Computed values

HfZrO4 [Pmmn], +0.5% uniaxial strain along [100] | LDA | longest Zr bond length in the first coordination shell 2.327 angstrom | mean transverse strain ε_trans -0.167 %
Zr2NbRu3Si3 [Amm2], -2% uniaxial strain along [010] | PBEsol | longest Zr bond length in the first coordination shell 3.051 angstrom | mean transverse strain ε_trans 0.692 %
Pb3ZrTi2O9 [Pmm2], -1.5% biaxial strain in the (010) plane | PBEsol | longest Zr bond length in the first coordination shell 2.250 angstrom | lattice strain perpendicular to the (010) planes 1.073 %
Ti₂TaZrSi₄ [Pmmm, no. 47], -2.4% (100) biaxial strain | PBEsol | longest Zr bond length in the first coordination shell 2.877 angstrom | lattice strain perpendicular to the (100) planes 2.481 %
ZrGe₃Si₂N₈ [C2, no. 5], -3% (001) biaxial strain | PBEsol | longest Zr bond length in the first coordination shell 2.041 angstrom | lattice strain perpendicular to the (001) planes 1.755 %
ZrTaSi4 [F222], +2% uniaxial strain along [001] | PBEsol | longest Zr bond length in the first coordination shell 3.305 angstrom | mean transverse strain ε_trans -0.397 %
TiZr₂Pb₃O₉ [Pm, no. 6], +0.8% (010) biaxial strain | r2SCAN | longest Zr bond length in the first coordination shell 2.298 angstrom | lattice strain perpendicular to the (010) planes -0.592 %
TiZrPb₂O₆ [Amm2, no. 38], pressurized to 10 GPa | PBEsol | longest Zr bond length in the first coordination shell 2.205 angstrom | ΔV/V_0 -6.711 %
TiZrBa₂Se₆ [Pmm2, no. 25], pressurized to 1.5 GPa | PBE | longest Zr bond length in the first coordination shell 2.672 angstrom | ΔV/V_0 -2.616 %
Zr₂PbBaO₆ [Cm, no. 8], -1.5% (100) biaxial strain | PBEsol | longest Zr bond length in the first coordination shell 2.157 angstrom | lattice strain perpendicular to the (100) planes 1.296 %
PtZrSi₂ [Pmn2₁, no. 31] | PBE | longest Zr bond length in the first coordination shell 3.573 angstrom
WZrBi₂O₈ [C2, no. 5], -1.2% (010) biaxial strain | PBEsol | longest Zr bond length in the first coordination shell 2.271 angstrom | lattice strain perpendicular to the (010) planes 1.169 %
V₃ZrO₈ [C2/m, no. 12], -1% [010] uniaxial strain | PBEsol | longest Zr bond length in the first coordination shell 2.069 angstrom | mean transverse strain ε_trans 0.368 %
Ti₂ZrN₃ [Immm, no. 71] | r2SCAN | longest Zr bond length in the first coordination shell 2.237 angstrom
PtZrGe₂ [Pmn2₁, no. 31], +2.4% (010) biaxial strain | PBEsol | longest Zr bond length in the first coordination shell 3.142 angstrom | lattice strain perpendicular to the (010) planes -2.869 %
NbZrHfN₃ [Imm2, no. 44], +1.5% (100) biaxial strain | PBE | longest Zr bond length in the first coordination shell 2.323 angstrom | lattice strain perpendicular to the (100) planes -1.050 %
Ni₂PdZrSi₄ [Pm, no. 6], +1.5% (001) biaxial strain | PBEsol | longest Zr bond length in the first coordination shell 3.256 angstrom | lattice strain perpendicular to the (001) planes -2.570 %
TiZrSi₂ [Pmmn, no. 59], pressurized to 8 GPa | PBEsol | longest Zr bond length in the first coordination shell 2.976 angstrom | ΔV/V_0 -5.408 %
Ti₂ZrHfN₄ [Pmmm, no. 47], +0.8% (010) biaxial strain | PBEsol | longest Zr bond length in the first coordination shell 2.236 angstrom | lattice strain perpendicular to the (010) planes -0.361 %
Nb₃Zr [Cmmm, no. 65] | PBEsol | longest Zr bond length in the first coordination shell 3.441 angstrom
Zr₂HfGeO₈ [Amm2, no. 38], pressurized to 4.5 GPa | r2SCAN | longest Zr bond length in the first coordination shell 2.051 angstrom | ΔV/V_0 -2.454 %
Ti₂ZrBa₃O₉ [Pmm2, no. 25], pressurized to 8 GPa | r2SCAN | longest Zr bond length in the first coordination shell 2.112 angstrom | ΔV/V_0 -4.816 %
Zr₅CN₄ [C2/m, no. 12], +2% (001) biaxial strain | PBEsol | longest Zr bond length in the first coordination shell 2.356 angstrom | lattice strain perpendicular to the (001) planes -1.109 %
TiZr₃N₄ [Pmmm, no. 47] | PBE | longest Zr bond length in the first coordination shell 2.308 angstrom
Zr2TiPdSi4 [Pm], -2.4% biaxial strain in the (010) plane | r2SCAN | longest Zr bond length in the first coordination shell 2.863 angstrom | lattice strain perpendicular to the (010) planes 1.918 %
SnZrO₄ [C2, no. 5], +1% (001) biaxial strain | r2SCAN | longest Zr bond length in the first coordination shell 1.960 angstrom | lattice strain perpendicular to the (001) planes -0.244 %
NiPt₂ZrSi₄ [Pm, no. 6], +2.4% [001] uniaxial strain | PBEsol | longest Zr bond length in the first coordination shell 2.955 angstrom | mean transverse strain ε_trans -0.960 %
TiZrLaKO₆ [P2/m, no. 10], pressurized to 4.5 GPa | PBE | longest Zr bond length in the first coordination shell 2.103 angstrom | ΔV/V_0 -2.639 %
CaZrC4 [P-1], +2.4% biaxial strain in the (001) plane | PBEsol | longest Zr bond length in the first coordination shell 2.580 angstrom | lattice strain perpendicular to the (001) planes -2.742 %
InNiCoZr₂ [Cmmm, no. 65], +0.75% (001) biaxial strain | PBEsol | longest Zr bond length in the first coordination shell 2.711 angstrom | lattice strain perpendicular to the (001) planes -0.797 %
BaAg2ZrTe4 [Cmm2], +2% uniaxial strain along [100] | PBE | longest Zr bond length in the first coordination shell 2.776 angstrom | mean transverse strain ε_trans -0.770 %
ZrHf₃S₇Se [Cm, no. 8], +1.2% [010] uniaxial strain | PBE+D3(BJ) | longest Zr bond length in the first coordination shell 2.687 angstrom | mean transverse strain ε_trans -0.210 %